## InAl4SbAs4 [R3m], +0.5% biaxial strain in the (11-20) plane
hybrid DFT (HSE06) results
lowest ω_opt(Γ) (< 0 if imaginary): 40.53 cm^-1

## PdPt3S4 [C2/m, No. 12]
DFT (r2SCAN) results
lowest ω_opt(Γ) (< 0 if imaginary): -129.1 cm^-1

## La2PtAl3 [R-3m, No. 166], at 2 GPa
DFT (r2SCAN) results
lowest ω_opt(Γ) (< 0 if imaginary): 86.90 cm^-1

## Li5TlO4 [P2/m, No. 10]
SevenNet-l3i5 (machine-learned potential) results
lowest ω_opt(Γ) (< 0 if imaginary): 57.35 cm^-1

## Hg3S2Se [Imm2, No. 44]
PET-MAD-S 1.6 (machine-learned potential) results
lowest ω_opt(Γ) (< 0 if imaginary): 22.36 cm^-1

## ScPd2Cu [P4/mmm]
hybrid DFT (HSE06) results
lowest ω_opt(Γ) (< 0 if imaginary): 137.1 cm^-1

## Sc3GaPb [Pm-3m, No. 221]
DFT (LDA) results
lowest ω_opt(Γ) (< 0 if imaginary): 61.00 cm^-1

## V4PtZn [P4/mmm]
DFT (r2SCAN) results
lowest ω_opt(Γ) (< 0 if imaginary): 59.71 cm^-1

## InAsS [P21/m, No. 11], +2.4% uniaxial strain along [100], other dimensions held
DFT (r2SCAN) results
lowest ω_opt(Γ) (< 0 if imaginary): 35.61 cm^-1

## AuInS2 [P-4m2, No. 115]
DFT (LDA) results
lowest ω_opt(Γ) (< 0 if imaginary): -27.13 cm^-1

## Hg2Mg3S3Te2 [R3m, No. 160]
DFT-PBEsol results
lowest ω_opt(Γ) (< 0 if imaginary): 18.41 cm^-1

## Cu2ZnI4 [I-42m, No. 121]
DFT (LDA) results
lowest ω_opt(Γ) (< 0 if imaginary): 53.57 cm^-1

## In5GaAs2Sb4 [C2, No. 5], +4.5% biaxial strain in the (001) plane
DFT (r2SCAN) results
lowest ω_opt(Γ) (< 0 if imaginary): 45.40 cm^-1

## VB3 [R-3m, No. 166]
DFT-PBEsol results
lowest ω_opt(Γ) (< 0 if imaginary): 309.5 cm^-1

## MgSeO4 [I-4]
MACE-MPA-0+D3(BJ) (machine-learned potential) results
lowest ω_opt(Γ) (< 0 if imaginary): 90.47 cm^-1

## Ga4In2PSb5 [P3m1, No. 156], +2.4% biaxial strain in the (11-20) plane
MACE-MPA-0 (machine-learned potential) results
lowest ω_opt(Γ) (< 0 if imaginary): 24.89 cm^-1

## Sc5C [R-3m, No. 166]
hybrid DFT (HSE06) results
lowest ω_opt(Γ) (< 0 if imaginary): 53.35 cm^-1

## Ag2In2SeS3 [C2, No. 5], +1% biaxial strain in the (001) plane
hybrid DFT (HSE06) results
lowest ω_opt(Γ) (< 0 if imaginary): 36.54 cm^-1

## SnC5Si2 [Amm2, No. 38]
DFT (r2SCAN) results
lowest ω_opt(Γ) (< 0 if imaginary): 88.87 cm^-1

## ZrCo2P2 [I4/mmm, No. 139]
DFT-PBEsol results
lowest ω_opt(Γ) (< 0 if imaginary): 155.5 cm^-1

## MgMn2Se2Te [Imm2, No. 44], on the lattice of MgZn2Se2Te
DFT (r2SCAN) results
lowest ω_opt(Γ) (< 0 if imaginary): 44.58 cm^-1

## CoTeI [Pmmn, No. 59], +1.6% uniaxial strain along [100]
rVV10 results
lowest ω_opt(Γ) (< 0 if imaginary): 51.32 cm^-1

## Na2RuO2Cl4 [I4/mmm, No. 139]
r2SCAN+D3(BJ) results
lowest ω_opt(Γ) (< 0 if imaginary): -105.2 cm^-1
mean high-frequency relative permittivity: 3.715
orientationally averaged refractive index in the long-wavelength limit: 1.927

## Sc2HfCu [P4/mmm, No. 123]
DFT-PBEsol results
lowest ω_opt(Γ) (< 0 if imaginary): 105.7 cm^-1
ρab (phonon-limited, 300 K): 31.96 uOhm cm
phonon-limited resistivity along the c axis at room temperature: 46.94 uOhm cm
electron-phonon coupling constant λ: 0.443
mean free path le of conduction electrons at room temperature: 3.451 nm